First-principles data

monoclinic BiTeSe [C2/m, monoclinic] by HSE06 hybrid DFT → theoretical direct band gap 0.76 eV, theoretical E_gap with SO coupling 0.30 eV, theoretical E_g^dir (with SOC) 0.35 eV
Cs2PbHgF6 [Fm-3m] by HSE06 hybrid DFT → theoretical direct band gap 4.29 eV, theoretical E_gap with SO coupling 3.36 eV, theoretical E_g^dir (with SOC) 4.19 eV
trigonal Rb3WCl2F6 [P-3m1, trigonal] by HSE06 hybrid DFT → theoretical direct band gap 2.21 eV
triclinic Cs3Mo4O4(PO4)3 [P1, triclinic] by HSE06 hybrid DFT → theoretical direct band gap 1.50 eV